Simulation summary

* hexagonal lanthanum(III) oxide (P-3m1, no. 164), point defect Zn_{La}, charge -2, spin 1/2, about Cs symmetry, nucleus: La with 7 O at 2.38 to 2.82 Å, 3.73 Å from the atom with the most spin, mean of 3 alike: HSE06 (remark: this charge is never the stable one; the isotropic part lacks core polarization) ¹³⁹La Fermi contact hyperfine coupling 34.0 MHz, anisotropic HF constant b of ¹³⁹La (defined by A∥ = a + 2b) 4.98 MHz